Simulation summary

Within GGA-PBEsol, the (110) surface of B2 AlY (film thickness 15.1 Å) is found to have a work function of 3.43 eV.

Within r2SCAN0, a neutral fluorine vacancy in RbBiF₆ [R-3, No. 148] (periodic cell with 24 atoms) is found to have a calculated widest gap near the Fermi level of 3.214 eV, a calculated gap between filled and empty levels of 2.887 eV, a net spin moment of the cell of 1 μB and a largest spin moment on one atom of 0.170 μB.

Hf4Zr3N8 [C2/m] was studied in GAM, where its density of states within about 0.4 eV of the Fermi level equals 0.208 states/eV per atom.

Gold incorporated on the copper sublattice in Sc₃Cu₃SiGe₂ [P31m, No. 157] (substitution level 1/9) was studied in vdW-DF-C09 (remark: doubtful: it includes the strain energy of another functional's geometry), where its substitution energy equals -0.19 eV.

An isolated sheet of InGaSTe [R3m, No. 160] (2L) was studied in optB88-vdW, where its mean electron mass equals 0.16 electron masses.

A neutral zinc vacancy (site 2 of 4) in YPd₄Zn₈ [C2/m, No. 12] (periodic cell with 26 atoms) was studied in r2SCAN+rVV10, where its density of states within about 0.4 eV of the Fermi level equals 0.412 states/eV per atom.

Sr₃PtAl₂InSn₂ [Amm2, No. 38] was studied in r²SCAN, where its calculated band gap equals 0.00 eV.

Within LDA, BaCd [Pmma, No. 51] is found to have a density of states within about 0.4 eV of the Fermi level of 0.811 states/eV per atom.

The (010) surface of SrCF [C2/m, No. 12] (film thickness 4.1 Å) was studied in GGA-PBEsol, where its ionization potential equals 4.86 eV.

Beryllium incorporated on the gallium sublattice in 2H beta-GaSe (substitution level 1/16) was studied in HSE06+D3(BJ) (remark: doubtful), where its net spin moment of the cell equals 0.500 μB and its largest spin moment on one atom equals 0.080 μB.

Within HSE, the (100) surface of Nb2Co2In [P4/mbm] (7.0 Å film) is found to have a calculated band gap of 0.00 eV.

Within MACE-MPA-0 (machine-learned potential), silver incorporated on the rhodium sublattice in Nb₂RhCo₂ [P4/mbm, No. 127] (substitution level 1/6) is found to have a substitution energy of 1.14 eV.

Silver incorporated on the zinc sublattice (site 6 of 6) in ZnO [P3m1, No. 156] (5.56% Ag doping) was studied in CAM-B3LYP, where its calculated gap between filled and empty levels equals 3.140 eV, its net spin moment of the cell equals 1 μB and its largest spin moment on one atom equals 0.450 μB.

The (110) surface of SrGaP [Pnma, No. 62] (film thickness 7.7 Å) was studied in r²SCAN, where its surface energy equals 0.83 J/m².

The (110) surface of Ga [Cmcm, No. 63] (film thickness 10.5 Å) was studied in LDA, where its work function equals 4.22 eV. As measured, Ga (Cmce) has a work function of 4.2 eV (metallic).

Within r²SCAN, a neutral aluminum vacancy (site 2 of 5) in GaAl₅N₅P [Cm, No. 8] (periodic cell with 36 atoms) is found to have a net spin moment of the cell of 1 μB and a largest spin moment on one atom of 0.268 μB.